Simulation summary

Within r2SCAN+rVV10, C6H14MgN8O14 (P-1) is found to have a mean Bader basin volume (Mg) of 4.5 Å³, a mean Bader basin volume (C) of 8.2 Å³, a mean Bader basin volume (O) of 16.3 Å³, a mean Bader basin volume (N) of 10.1 Å³ and a mean Bader basin volume (H) of 2.6 Å³.